Computed values

Q: What does r²SCAN-D4 on a saddle from the learned potential OrbMol-v2 give for the gas-phase oxygen transfer RhCp + N2O → RhOCp + N2 (remark: not checked against measurements; DFT didn't confirm this saddle)?
A: The electronic energy change from the separated reactants to the transition structure on the singlet potential energy surface is -63.5 kJ mol⁻¹.

Task: estimate the r²SCAN-D4 on a saddle from the learned potential OrbMol-v2 result for the bimolecular oxidative-addition reaction between Ir(CH2CHCH2)(CO)2(g) and H2(g) producing IrH2(CH2CHCH2)(CO)2(g) (remark: not checked against measurements; DFT didn't confirm this saddle).
Answer: zero-point-exclusive TS energy relative to the reactants at infinite separation (S = 0 path, elementary step 2 of 2) 21.0 kJ mol⁻¹

Q: What does r²SCAN-D4 on a saddle from the learned potential OrbMol-v2 give for gas-phase ligand exchange between MoOCl4 and BH3 to form MoH(O)Cl3 and BH2Cl (remark: not checked against measurements; DFT didn't confirm this saddle)?
A: The zero-point-exclusive TS energy relative to the reactants at infinite separation (S = 0 path, elementary step 2 of 2) is -57.2 kJ mol⁻¹.

Q: What does ωB97M-V on a saddle from the learned potential OrbMol-v2 give for the gas-phase oxidative addition CoCp(CO) + CH4 → CoH(CH3)Cp(CO) (remark: not checked against measurements; DFT didn't confirm this saddle)?
A: The transition-state electronic energy relative to the separated reactants (triplet path) is 170.9 kJ/mol.

Task: estimate the PBE0-D3(BJ) on a saddle from the learned potential OrbMol-v2 result for the gas-phase addition MoO2F2 + CH3OH → Mo(OHCH2O)(OH)F2 (remark: not checked against measurements; DFT didn't confirm this saddle).
Answer: electronic energy change from the separated reactants to the transition structure on the singlet potential energy surface 258.4 kJ mol⁻¹

Task: estimate the ωB97M-V on a saddle from the learned potential OrbMol-v2 result for the gas-phase abstraction Ir(MeCp)(chd) + Cl → Ir(cyclo[C(CH2)CHCHCHCH])(chd) + HCl (chd: 1,3-cyclohexadiene) (remark: not checked against measurements; DFT didn't confirm this saddle).
Answer: TS electronic energy relative to isolated reactants (doublet surface) -23.0 kJ mol⁻¹

Task: estimate the r²SCAN-D4 on a saddle from the learned potential OrbMol-v2 result for the gas-phase oxidative addition MoBr4 + Si2H6 → Mo(SiH3)2Br4 (remark: not checked against measurements; DFT didn't confirm this saddle).
Answer: zero-point-exclusive TS energy relative to the reactants at infinite separation (S = 0 path, elementary step 2 of 2) 95.0 kJ mol⁻¹

Q: What does r²SCAN-D4 on a saddle from the learned potential OrbMol-v2 give for InF3 + SiH3N(CH3)2 → In(N(CH3)2)F2 + SiH3F (ligand exchange, gas phase) (remark: not checked against measurements; DFT didn't confirm this saddle)?
A: The electronic energy change from the separated reactants to the transition structure on the singlet potential energy surface is -100.2 kJ mol⁻¹.

Task: estimate the ωB97M-V on a saddle from the learned potential OrbMol-v2 result for gas-phase ligand exchange between WCl6 and BH3 to form WHCl5 and BH2Cl (remark: not checked against measurements; DFT didn't confirm this saddle).
Answer: zero-point-exclusive TS energy relative to the reactants at infinite separation (S = 0 path, elementary step 2 of 2) -41.1 kJ mol⁻¹

Task: estimate the ωB97M-V on a saddle from the learned potential OrbMol-v2 result for the gas-phase silylation CoCp(CO)2 + SiH4 → Co(SiH3)(CO)2 + CpH (remark: not checked against measurements; DFT didn't confirm this saddle).
Answer: electronic energy change from the separated reactants to the transition structure on the singlet potential energy surface 195.2 kJ mol⁻¹

Task: estimate the PW6B95-D3(BJ) on a saddle from the learned potential OrbMol-v2 result for the gas-phase oxidative-addition reaction [Rh(acac)(CO)] + HCl → [RhH(acac)Cl(CO)] (acac: acetylacetonate) (remark: not checked against measurements; DFT didn't confirm this saddle).
Answer: zero-point-exclusive TS energy relative to the reactants at infinite separation (S = 0 path, elementary step 2 of 2) -76.9 kJ mol⁻¹

Q: What does ωB97M-V on a saddle from the learned potential OrbMol-v2 give for the gas-phase protolysis Ru(C2H5)Cp(CO)2 + HCOOH → Ru(HCOO)Cp(CO)2 + C2H6 (remark: not checked against measurements; DFT didn't confirm this saddle)?
A: The zero-point-exclusive TS energy relative to the reactants at infinite separation (S = 0 path, elementary step 2 of 2) is 100.2 kJ mol⁻¹.